DFT results

compound & symmetry & system & theory & result \\
\hline
Ge2AsTe & R-3m & - & r2SCAN+rVV10 & shear modulus G 31 GPa; E-modulus 80 GPa \\
CdZnAs4 & #7 & (001) facet & r²SCAN & specific surface energy 0.4 J/m2 \\
Ni2Mn8N9 & #65 & - & r²SCAN & theoretical density 6.42 g cm⁻³; energy above the convex hull of competing phases 42 meV/atom; cohesive energy per atom 4.57 eV/atom; total density of states (TDOS) at EF 0.28 per eV per atom \\
Sn2OF2 & #12 & - & G0W0 with spin-orbit coupling & calculated E_gap 4.6 eV \\